Formula	Space group	Case	Theory	Remark	VBM depth below vacuum [eV]
Al3PAs2	I-4m2	(100) surface, 7.9 Å film	r2SCAN	-	5.74
tetragonal hafnia	-	(100) face, 3.6 Å film	r2SCAN	-	6.47
ordered Mg0.5Zn0.5Se	R3m	(11-20) face, 8.2 Å film	HSE06	-	6.61
InGaSeTe	Cm	nanosheet, 2 layers	PBE+D3(BJ)	-	5.16
ordered Cd0.8Hg0.2S	I-4m2	(100) face, 6.3 Å film	PBE	-	5.78
Sn2GeSeTe2	P3m1	(11-20) surface, 6.4 Å film	revTPSS	-	4.48
ordered SnSe1.25S0.75	Cm	nanosheet, 2 layers	PBE	doubtful	6.12
Mg2H2O3	P-3m1	nanosheet, 1 layer	rev-vdW-DF2	-	3.97
In2AlP2Sb	Imm2	(100) face, 10.5 Å film	PBEsol	-	4.93
gallium(II) selenide	-	neutral missing selenium atom in a sheet, 36-atom cell	PBE	-	5.46
MgZn3S3Se	R3m	(11-20) surface, 3.9 Å film	LDA	-	6.34
ZrTiO4	P21	(001) surface, 10.3 Å film	r2SCAN+rVV10	-	4.47